Computed values

Sr2CuAg (space group Amm2) by r2SCAN meta-GGA -> plasma frequency 4.31 eV, rms Fermi velocity 5.98 ×10⁵ m/s, resistivity times mean free path 17.1 ×10⁻¹⁶ Ω m², lowest plasma frequency 3.61 eV, highest plasma frequency 5.07 eV, resistivity times mean free path along best axis 13.1 ×10⁻¹⁶ Ω m²